Calculated properties

Compound, System, Theory, Remark, Result
reaction Al(SiH3)Cl(g) → Al(SiH3)(g) + Cl(g), -, PBE0-D3(BJ)//ωB97X-D3(BJ), not checked against measurements, "bond strength (BDE, 0 K) 3.91 eV"
Au adatom on Au-terminated fluorite AuAl2(100), "ideal cut, lowest-energy termination", r²SCAN, not checked against measurements; its lowest form is Al vacancy plus Al adatom plus Au adatom; this ideal face wouldn't be stable in equilibrium, Vineyard prefactor 0.43 THz; saddle-point unstable-mode frequency (absolute value) 0.6 THz
RuF3 adsorbed on Ru(0001), -, rev-vdW-DF2, "some starts fell apart, so it may be short-lived", "shortest adsorbate-surface Ru-Ru bond length 2.40 Å; smallest bond length between F of the adsorbate and Ru of the surface 2.09 Å; r_max(Ru–F), adsorbate-internal bonds 2.09 Å"
gas-phase reaction BH2F → BHF + H, -, a collision-limit estimate on ωB97M(2)//PBE0-D3(BJ), not checked against measurements, log10 of the upper-bound first-order rate constant (s⁻¹) in the high-pressure limit at 200 °C -31.5; log10 of the upper-bound first-order rate constant (s⁻¹) in the high-pressure limit at 300 °C -23.0; log10 of the upper-bound first-order rate constant (s⁻¹) in the high-pressure limit at 400 °C -17.0
CH2CCCHCH2CHC/Ir(111) adsorption system, -, r2SCAN+rVV10//rev-vdW-DF2, the same calculation in rev-vdW-DF2 missed its lab check, energy of formation from CH4(g) and H2(g) 6.60 eV
"a-InGaZnO4 (low density, 5.24 g/cc)", "Zn atom (neighbours O at 1.93, 1.94 and 1.99 Å; H at 1.72 Å; nearest metal Zn at 2.88 Å; 1.72 Å from the defect) at an O vacancy holding two H (charge 0; as two H on metals; the missing O was bonded to 2 In and 2 Zn; nearest metals Zn at 2.1 Å, In at 2.2 Å, Zn at 2.6 Å, In at 3.2 Å and Ga at 3.4 Å)", r²SCAN, not checked against measurements; a learned potential made the glass; includes a lasting rearrangement of the glass; with the core hole its sign may differ, initial-state Zn 1s core-level binding energy shift relative to the Zn average in the defect-free film 0.20 eV; change in the atom's initial-state Zn 1s binding energy on introducing the defect 0.55 eV
0.5 ML O(3-fold hollow)/Mo(110)-(2×1), "Cl atom (in Cl3Ti; bonded to Ti, and to 2 Mo of the surface) of the adsorbed product of the step TiCl4 → TiCl3* + Cl*, coverage 0.89 per nm²", RPBE ΔSCF on r2SCAN+rVV10 geometries, "its lab check passed, but had no case like this; the product may have lower forms", Cl 2p3/2 core-level binding energy relative to E_F (calibrated against one experimental peak) 198.71 eV
a-SiO2 slab with 4.1 surface OH per nm², "reaction O-[C3H9Si]* + Zr(NMe2)4 → O-Zr(NMe2)3* + [C3H9Si]NMe2 (Zr(NMe2)4 = tetrakis(dimethylamido)zirconium) at a full inhibitor layer of (dimethylamino)trimethylsilane (bound by SiMe3(NMe2) + H* → SiC3H9* + C2H7N; 2.8 per nm²), 1.45 nm² cell", r2SCAN+rVV10, not checked against measurements; one patch of a glass that a learned potential made; the slab has a lower form, "TS energy relative to separated reactants 1.46 eV; activation barrier from the adsorbed state 2.20 eV; E(adsorbed products) − E(separated reactants) 0.14 eV; overall reaction energy, separated reactants to separated products -0.57 eV"
gaseous HfCl2(OEt), name: dichloro(ethoxo)hafnium, ωB97M-V//ωB97X-D3(BJ), not checked against measurements, ionization energy without geometry relaxation 7.31 eV; adiabatic ionization energy 7.03 eV; vertical electron affinity 0.89 eV; adiabatic electron affinity E_ea 0.94 eV; anion vertical detachment energy 1.03 eV
a-Al2O3 slab with 7.2 surface OH per nm², "reaction O-H* + ZnEt2 → O-ZnEt* + C2H6 (ZnEt2 = diethylzinc), 1.11 nm² cell", r2SCAN+rVV10, one patch of a glass that a learned potential made; the slab has a lower form, "q_B(reacting H, TS) from Bader charge analysis 0.46 e; q_B(reacting Zn, TS) from Bader charge analysis 0.96 e; q_B(reacting C, TS) from Bader charge analysis -0.41 e"
alpha-GaN, "Hg(Ga) defect, charge -1, no free-carrier scattering, 1e20 defects/cm³", HSE06 (partly with r2SCAN force constants) + T-matrix and Boltzmann transport, "the same calculation in r2SCAN missed its lab check on dopants that give free carriers; the defect's scattering is probably a little low; from a small supercell, whose images affect the defect strongly", mean phonon-defect scattering rate τ⁻¹ at a frequency of 1 THz 0.34 ns⁻¹; mean phonon-defect scattering rate τ⁻¹ at a frequency of 1.5 THz 4.5 ns⁻¹; mean phonon-defect scattering rate τ⁻¹ at a frequency of 2 THz 180 ns⁻¹; mean phonon-defect scattering rate τ⁻¹ at a frequency of 3 THz 49 ns⁻¹; mean phonon-defect scattering rate τ⁻¹ at a frequency of 4 THz 33 ns⁻¹; mean phonon-defect scattering rate τ⁻¹ at a frequency of 6 THz 53 ns⁻¹
"zinc-blende SiC (3C, F-43m) containing 4.5×10²⁰ Al atoms/cm³ in place of 0.926% of the Si atoms", "periodic array of neutral dopants, at the undoped r2SCAN lattice, no spin-orbit coupling", r²SCAN, the same calculation in HSE06 missed its lab check, computed change in the gap between the host-like VBM and CBM on doping -0.022 eV